reaction of Si(OCH₃)₄ with HCOOH to form Si(OCH₃)₃(OCHO) and CH₃OH in the gas phase | r2SCAN-D4//ωB97X-D3(BJ) | H(products) − H(reactants) at 298 K 15.7 kJ mol⁻¹
gas-phase abstraction Ru(C2H5)Cp(CO)2 + F → Ru(C2H4)Cp(CO)2 + HF | PBE0-D3(BJ)//ωB97X-D3(BJ) (remark: the same calculation in ωB97M-V missed its lab check on transition metals' reaction enthalpies) | H(products) − H(reactants) at 298 K -181.3 kJ mol⁻¹
gas-phase reaction MoCp2 + SiH3NHSiH3 → MoH(N(SiH3)2)Cp2, second reactant: a molecular model of an imide bridge; surface modeled: silicon nitride | PBE0-D3(BJ)//ωB97X-D3(BJ) (remark: not checked against measurements) | H(products) − H(reactants) at 298 K -104.1 kJ mol⁻¹
the gas-phase protolysis Hf(NH2)Cl3 + NH3 → Hf(NH2)2Cl2 + HCl | ωB97M-V//ωB97X-D3(BJ) (remark: this method missed its lab check on transition metals' reaction enthalpies) | H(products) − H(reactants) at 298 K 82.0 kJ mol⁻¹ | Gibbs free energy of reaction at 100 °C and 1 bar 87.3 kJ mol⁻¹ | Gibbs free energy of reaction at 200 °C and 1 bar 88.1 kJ mol⁻¹ | Gibbs free energy of reaction at 300 °C and 1 bar 88.7 kJ mol⁻¹ | Gibbs free energy of reaction at 400 °C and 1 bar 89.0 kJ mol⁻¹
protonolysis reaction PtCl₂(CO)₂ + (CH₃)₂NNH₂ → Pt(CH₃N(CH₃)NH)Cl(CO)₂ + HCl in the gas phase | PW6B95-D3(BJ)//ωB97X-D3(BJ) (remark: the same calculation in ωB97M-V missed its lab check on transition metals' reaction enthalpies) | H(products) − H(reactants) at 298 K 51.3 kJ mol⁻¹
the gas-phase ligand exchange Ti(CH3)2CpCl + Al(CH3)3 → Ti(CH3)3Cp + Al(CH3)2Cl | CCSD(T)//ωB97X-D3(BJ) (remark: not checked against measurements) | H(products) − H(reactants) at 298 K 34.6 kJ mol⁻¹
gas-phase ligand exchange TaH3Cp2 + AlCl3 → TaH3CpCl + AlCpCl2 | PW6B95-D3(BJ)//ωB97X-D3(BJ) (remark: not checked against measurements) | H(products) − H(reactants) at 298 K 116.8 kJ mol⁻¹
reaction of Ta(CH₃O)₄(NH₂) with NH₃ to form Ta(CH₃O)₃(NH₂)₂ and CH₃OH in the gas phase | r2SCAN-D4//ωB97X-D3(BJ) (remark: the same calculation in ωB97M-V missed its lab check on transition metals' reaction enthalpies) | H(products) − H(reactants) at 298 K 53.2 kJ mol⁻¹
gas-phase abstraction Mo(PhEt)2 + OH → Mo(cyclo[C(CH2CH2)CHCHCHCHCH])(PhEt) + H2O, PhEt: ethylbenzene | ωB97M-V//ωB97X-D3(BJ) (remark: this method missed its lab check on transition metals' reaction enthalpies) | H(products) − H(reactants) at 298 K -66.1 kJ mol⁻¹ | Gibbs free energy of reaction at 100 °C and 1 bar -73.8 kJ mol⁻¹ | Gibbs free energy of reaction at 200 °C and 1 bar -76.3 kJ mol⁻¹ | Gibbs free energy of reaction at 300 °C and 1 bar -79.0 kJ mol⁻¹ | Gibbs free energy of reaction at 400 °C and 1 bar -81.8 kJ mol⁻¹
gas-phase ligand-exchange reaction Al(C₂H₅)₃ + SiCl(CH₃)₃ → Al(C₂H₅)₂Cl + Si(CH₂CH₃)(CH₃)₃ | CCSD(T)//ωB97X-D3(BJ) (remark: not checked against measurements) | H(products) − H(reactants) at 298 K -70.3 kJ mol⁻¹
gas-phase ligand-exchange reaction ReF₆ + AlH₃ → ReHF₅ + AlH₂F | r2SCAN-D4//ωB97X-D3(BJ) (remark: not checked against measurements; strong spin-orbit coupling is left out) | H(products) − H(reactants) at 298 K -85.8 kJ mol⁻¹
gas-phase reaction between Nb(CH₃O)₅ and CH₃ yielding Nb(CH₃O)₄(HCHO) and CH₄ by abstraction | PBE0-D3(BJ)//ωB97X-D3(BJ) (remark: the same calculation in ωB97M-V missed its lab check on transition metals' reaction enthalpies) | H(products) − H(reactants) at 298 K -56.5 kJ mol⁻¹
gas-phase ligand-exchange reaction GaH₂(C₂H₅) + BH₃ → GaH₃ + BH₂CH₂CH₃ | PBE0-D3(BJ)//ωB97X-D3(BJ) (remark: not checked against measurements) | H(products) − H(reactants) at 298 K -31.8 kJ mol⁻¹
gas-phase protolysis MoO2(acac)2 + N2H4 → MoO2(NH2NH)(acac) + Hacac, Hacac: acetylacetone (enol), acac: acetylacetonate | ωB97M-V//ωB97X-D3(BJ) (remark: this method missed its lab check on transition metals' reaction enthalpies) | H(products) − H(reactants) at 298 K 48.1 kJ mol⁻¹ | Gibbs free energy of reaction at 100 °C and 1 bar 38.9 kJ mol⁻¹ | Gibbs free energy of reaction at 200 °C and 1 bar 35.9 kJ mol⁻¹ | Gibbs free energy of reaction at 300 °C and 1 bar 32.8 kJ mol⁻¹ | Gibbs free energy of reaction at 400 °C and 1 bar 29.6 kJ mol⁻¹
the gas-phase ligand exchange NbHF4 + AlH3 → NbH2F3 + AlH2F | CCSD(T)//ωB97X-D3(BJ) (remark: not checked against measurements) | H(products) − H(reactants) at 298 K -17.9 kJ mol⁻¹
gas-phase abstraction by Br from Rh(N,N'-dimethylacetamidinate)(CO)₂, giving Rh(CH₃NC(CH₃)NCH₂)(CO)₂ + HBr, Me-amd: N,N'-dimethylacetamidinate | PW6B95-D3(BJ)//ωB97X-D3(BJ) (remark: the same calculation in ωB97M-V missed its lab check on transition metals' reaction enthalpies) | H(products) − H(reactants) at 298 K -12.3 kJ mol⁻¹
gas-phase abstraction Rh(EtCp)(CO)2 + Cl → Rh(cyclo[C(CHCH3)CHCHCHCH])(CO)2 + HCl | PW6B95-D3(BJ)//ωB97X-D3(BJ) (remark: the same calculation in ωB97M-V missed its lab check on transition metals' reaction enthalpies) | H(products) − H(reactants) at 298 K -72.0 kJ mol⁻¹
gas-phase ligand-exchange reaction MoF₆ + In(CH₃)₃ → Mo(CH₃)F₅ + In(CH₃)₂F | r2SCAN-D4//ωB97X-D3(BJ) (remark: not checked against measurements) | H(products) − H(reactants) at 298 K 17.3 kJ mol⁻¹
gas-phase ligand-exchange reaction WH(CH₃)₅ + SiH₄ → WH₂(CH₃)₄ + SiH₃CH₃ | CCSD(T)//ωB97X-D3(BJ) (remark: not checked against measurements) | H(products) − H(reactants) at 298 K -43.3 kJ mol⁻¹
gas-phase abstraction Si(CH3)3(N(CH3)2) + F → Si(CH3)3(N(CH2)(CH3)) + HF | CCSD(T)//ωB97X-D3(BJ) | H(products) − H(reactants) at 298 K -186.3 kJ mol⁻¹
gas-phase ligand-exchange reaction MoH₂Cl₂ + AlH₃ → MoH₃Cl + AlH₂Cl | r2SCAN-D4//ωB97X-D3(BJ) (remark: not checked against measurements) | H(products) − H(reactants) at 298 K -11.7 kJ mol⁻¹
gas-phase reaction between BCl₃ and GeH₃ yielding BCl₂ and GeH₃Cl by abstraction | PBE0-D3(BJ)//ωB97X-D3(BJ) | H(products) − H(reactants) at 298 K 85.3 kJ mol⁻¹
the gas-phase oxidative addition RuCl2(CO)2 + CH3OH → RuH(CH3O)Cl2(CO)2 | CCSD(T)//ωB97X-D3(BJ) (remark: the same calculation in ωB97M-V missed its lab check on transition metals' reaction enthalpies) | H(products) − H(reactants) at 298 K 74.7 kJ mol⁻¹
the gas-phase ligand exchange SnCl2 + SiH(CH3)3 → SnHCl + SiCl(CH3)3 | ωB97M-V//ωB97X-D3(BJ) (remark: not checked against measurements) | H(products) − H(reactants) at 298 K 30.7 kJ mol⁻¹ | Gibbs free energy of reaction at 100 °C and 1 bar 30.7 kJ mol⁻¹ | Gibbs free energy of reaction at 200 °C and 1 bar 30.5 kJ mol⁻¹ | Gibbs free energy of reaction at 300 °C and 1 bar 30.2 kJ mol⁻¹ | Gibbs free energy of reaction at 400 °C and 1 bar 29.9 kJ mol⁻¹
addition MoO₂(acac)2(g) + HI(g) → MoO(acac)2(OH)I(g), acac: acetylacetonate | r2SCAN-D4//ωB97X-D3(BJ) (remark: not checked against measurements) | H(products) − H(reactants) at 298 K 26.4 kJ mol⁻¹
gas-phase ligand-exchange reaction B(CH₂CH₃)(CH₃)₂ + Zn(C₂H₅)₂ → B(CH₂CH₃)₂(CH₃) + Zn(C₂H₅)(CH₃) | CCSD(T)//ωB97X-D3(BJ) (remark: not checked against measurements) | H(products) − H(reactants) at 298 K -10.5 kJ mol⁻¹
gas-phase metathesis [CoCl₂(tmeda)] + SiH(CH₃)₃ → [CoHCl(tmeda)] + SiCl(CH₃)₃, tmeda: tetramethylethylenediamine | ωB97M-V//ωB97X-D3(BJ) (remark: not checked against measurements) | H(products) − H(reactants) at 298 K 64.9 kJ mol⁻¹ | Gibbs free energy of reaction at 100 °C and 1 bar 60.9 kJ mol⁻¹ | Gibbs free energy of reaction at 200 °C and 1 bar 59.3 kJ mol⁻¹ | Gibbs free energy of reaction at 300 °C and 1 bar 57.6 kJ mol⁻¹ | Gibbs free energy of reaction at 400 °C and 1 bar 55.7 kJ mol⁻¹
silyl-transfer reaction RhCl₃ + SiHCl₃ → Rh(SiCl₃)Cl₂ + HCl in the gas phase | PBE0-D3(BJ)//ωB97X-D3(BJ) (remark: not checked against measurements; a ground state's spin is unsure) | H(products) − H(reactants) at 298 K -87.9 kJ mol⁻¹
gas-phase ligand-exchange reaction MoBr₄ + SiH(CH₃)₃ → MoHBr₃ + SiBr(CH₃)₃ | ωB97M-V//ωB97X-D3(BJ) (remark: not checked against measurements) | H(products) − H(reactants) at 298 K -2.3 kJ mol⁻¹ | Gibbs free energy of reaction at 100 °C and 1 bar -9.5 kJ mol⁻¹ | Gibbs free energy of reaction at 200 °C and 1 bar -12.3 kJ mol⁻¹ | Gibbs free energy of reaction at 300 °C and 1 bar -15.3 kJ mol⁻¹ | Gibbs free energy of reaction at 400 °C and 1 bar -18.4 kJ mol⁻¹
gas-phase ligand exchange Co(Me-amd)2 + Zn(C2H5)2 → Co(Me-amd)(C2H5) + Zn(Me-amd)(C2H5), Me-amd: N,N'-dimethylacetamidinate | ωB97M-V//ωB97X-D3(BJ) (remark: not checked against measurements; a ground state's spin is unsure) | H(products) − H(reactants) at 298 K 62.4 kJ mol⁻¹ | Gibbs free energy of reaction at 100 °C and 1 bar 54.1 kJ mol⁻¹ | Gibbs free energy of reaction at 200 °C and 1 bar 52.0 kJ mol⁻¹ | Gibbs free energy of reaction at 300 °C and 1 bar 49.8 kJ mol⁻¹ | Gibbs free energy of reaction at 400 °C and 1 bar 47.6 kJ mol⁻¹
gas-phase ligand exchange Cu(P(CH3)3)(acac) + SiH2Cl2 → Cu(P(CH3)3)Cl + SiH2ClOC(CH3)(CHC(CH3)(O)), acac: acetylacetonate | PBE0-D3(BJ)//ωB97X-D3(BJ) (remark: not checked against measurements) | H(products) − H(reactants) at 298 K -31.8 kJ mol⁻¹
gas-phase ligand-exchange reaction GaF₃ + BBr₃ → GaBrF₂ + BBr₂F | CCSD(T)//ωB97X-D3(BJ) (remark: not checked against measurements) | H(products) − H(reactants) at 298 K -110.6 kJ mol⁻¹